Simulation summary

We ran r2SCAN on Cr4C3N in #25 and found that its ΔHf is -0.10 eV atom⁻¹. When Hg2Cd2ZnTe5 in #119 is calculated with r²SCAN+rVV10, the ΔHf is -0.37 eV atom⁻¹. When Al2O3 (aluminum oxide) in #8 is calculated with r2SCAN, the ΔHf is -3.27 eV atom⁻¹. In the lab, Al2O3 (α, R-3c) shows a formation enthalpy of -1675.7 kJ/mol. We ran r2SCAN on Ca2Al3C4 in #12 and found that its ΔHf is -0.29 eV atom⁻¹. We ran r²SCAN+rVV10 on CaYZnGaAs2O2 in #160 and found that its ΔHf is -1.88 eV atom⁻¹. When Ba2Ni2Ag in P-3m1 is calculated with r2SCAN, the ΔHf is 0.01 eV atom⁻¹. When LiAlSi in F-43m is calculated with r2SCAN, the ΔHf is -0.25 eV atom⁻¹. When W4Re2C5 in R3m is calculated with r2SCAN, the ΔHf is -0.09 eV atom⁻¹. When Ba2InUS6 in #14 is calculated with r²SCANh, the ΔHf is -1.87 eV atom⁻¹. We ran r²SCAN+rVV10 on RuO2 in I4/m and found that its ΔHf is -1.07 eV atom⁻¹. Experiment gives RuO2 (tetragonal, P42/mnm) a formation enthalpy of -305 kJ/mol (298 K). When MgIn2SiP4 in #121 is calculated with r2SCAN, the ΔHf is -0.45 eV atom⁻¹. We ran r2SCAN on Cu3Al in #194 and found that its ΔHf is -0.20 eV atom⁻¹. When Cu3Al (phase not stated) is measured, the formation enthalpy is -16.8 kcal/mol (298 K). When BaPtBi in #187 is calculated with r²SCAN+rVV10, the ΔHf is -0.86 eV atom⁻¹. We ran r2SCAN on ScAlZr12N16 in #123 and found that its ΔHf is -1.85 eV atom⁻¹. When anatase titanium dioxide in #141 is calculated with r²SCANh, the ΔHf is -3.37 eV atom⁻¹. In experiments on it, the formation enthalpy is -939.7 kJ/mol (anatase, 298 K). We ran r²SCAN+rVV10 on Ba5Zr2Ti2NbN10 in P4 and found that its ΔHf is -1.52 eV atom⁻¹. We ran r2SCAN on SrCa3Al6O12 in R3m and found that its ΔHf is -3.16 eV atom⁻¹. We ran r2SCAN on MnFeNi6 in P4/mmm and found that its ΔHf is -0.18 eV atom⁻¹. We ran r2SCAN on Ba5Hg3 in #193 and found that its ΔHf is -0.42 eV atom⁻¹. We ran PBEsol on BaAg8 in Cmcm and found that its ΔHf is -0.05 eV atom⁻¹. When YCo3O6 in #62 is calculated with r2SCAN, the ΔHf is -1.95 eV atom⁻¹. When TiSiO4 in I41/amd (no spin) is calculated with r2SCAN, the ΔHf is -3.05 eV atom⁻¹. We ran r2SCAN on zinc-blende beryllium polonide and found that its ΔHf is -0.13 eV atom⁻¹. We ran r2SCAN on PtHfO4 in #65 and found that its ΔHf is -2.16 eV atom⁻¹. When Fe3Pd2 in P4/mmm is calculated with r2SCAN, the ΔHf is -0.09 eV atom⁻¹. When MgAl4Ti5N10 in P3m1 is calculated with r2SCAN, the ΔHf is -1.69 eV atom⁻¹. We ran r²SCAN+rVV10 on ScAlRhTa3O6F12 in #2 and found that its ΔHf is -3.21 eV atom⁻¹. When AgTi6Nb3O20 in #5 is calculated with HSE06, the ΔHf is -2.85 eV atom⁻¹. When Fe5AlS8 in #156 is calculated with r2SCAN, the ΔHf is -0.63 eV atom⁻¹. We ran r²SCAN+rVV10 on PtSnS3 in #62 and found that its ΔHf is -0.44 eV atom⁻¹. We ran r2SCAN on CrVO4-type vanadium(III) phosphate in #63 and found that its ΔHf is -2.55 eV atom⁻¹. We ran HSE06+D3 on InGe2Se in #164 and found that its ΔHf is -0.29 eV atom⁻¹.